- m-zirconium oxide, complex formed by Cl substituting for O and Ca substituting for Zr (ClO–CaZr), charge 0, spin 1/2, on the O site with 3 Zr at a mean 2.09 Å, about C1 symmetry, nucleus: Zr with 7 O at 2.05 to 2.25 Å, 4.5 Å from the atom with the most spin: r²SCAN on HSE06 geometries (remark: this charge is never the stable one; the isotropic part lacks core polarization; in a test radical the isotropic part was over 25% off the all-electron value) axial ⁹¹Zr hyperfine coupling b (A∥ = a + 2b) -1.90 MHz